Calculated properties

| crystal | symmetry | method | remark | formation energy referenced to the Cmc21 phases of YBO2Se and YBO2S [meV per atom] |
|---|---|---|---|---|
| Y2B2O4SeS | Cm | DFT (LDA) | doubtful: it includes the strain energy of another functional's geometry | 5.552 |